Q: What does r²SCAN give for triclinic K2CuVSe2S2 in P-1?
A: The ρ is 3.28 g/cm^3, the decomposition energy (negative if stable) is 2 meV/atom and the cohesive energy of the solid is 3.78 eV atom⁻¹.